DFT results

Calculations on ZnPt6Sb (P4/mmm, tetragonal) ((001) plane strained biaxially by -2.4%) with TM yield a calculated band gap of 0.0 eV.
Calculations on C14H24Pb2 (C2/m, monoclinic) with DFT-LDA yield a calculated band gap of 4.2 eV.
With CAM-B3LYP, we obtain for CdHgZn2Te4 (Pmm2) (Pm order with 62% unlike pairs) a calculated band gap of 3.6 eV.
With GGA-PBEsol, we obtain for Ca2Cu2ZnO2S2 (I4/mmm) (-3% biaxial strain in the (100) plane) a calculated band gap of 0.7 eV.
With GGA-PBEsol, we obtain for Co2Rh2Y4BC (I4/mmm, tetragonal) (uniaxially strained by -1% along [001]) a calculated band gap of 0.0 eV.
With GGA-PBEsol, we obtain for Al2Ni2PtIrTi2 (P-4m2, tetragonal) a calculated band gap of 0.0 eV.
With HSE, we obtain for Ti8Ir3Cu5 (P4mm) (on the lattice of Ti8Co3Cu5) a calculated band gap of 0.0 eV.
Calculations on Al2Co5Zr (R-3m, rhombohedral) (at the lattice parameters of VCo5Al2) with HISS (remark: doubtful: the cell isn't fully relaxed) yield a calculated band gap of 0.0 eV.